First-principles data

Calculations on Ti2FeIr2PdZnGa (space group I2_12_12_1) (+1.2% uniaxial strain along [100]) with r2SCAN yield a volume per atom of 14 Å³/atom.
Calculations on Ti2Mo3 (space group C2/m) with rev-vdW-DF2 yield a volume per atom of 16 Å³/atom.
With LC-ωPBE, we obtain for ordered Li3Pb2Ta0.5Nb0.5N4 (space group C2) (on the lattice of Li6Ba4TaNbN8) an absorption edge at α = 10 μm⁻¹ of 7.179 eV, a reflectance at 589 nm of 14.60 %, a refractive index at 589 nm of 2.237, an extinction coefficient κ (λ = 589 nm) of 0.000, a refractive index at 193 nm of 2.790 and an extinction coefficient κ (λ = 193 nm) of 0.000.
With r2SCAN+D3(BJ), we obtain for C6H10Cl4N4Pt (space group P-1) (at 1.5 GPa) an average electron effective mass of 2.63 m_e.
Calculations on MnFePd2Ni4 (space group P4/mmm) with PET-OMat-S (machine-learned potential) (remark: without LO-TO splitting) yield a highest-frequency Γ mode without LO–TO splitting of 257 cm^-1.
With LDA, we obtain for TaNiGa (space group P-62m) (remark: doubtful: it includes the strain energy of another functional's geometry) an E_form of -0.4 eV atom⁻¹.
With GW (G0W0@r2SCAN), we obtain for RbCuF6 (space group R-3) a theoretical band gap E_g of 4.1 eV.
With r2SCAN, we obtain for ordered PbCdS0.5Se1.5 (space group Cm) a direction-averaged hole mass m_h (harmonic mean) of 0.498 m_e.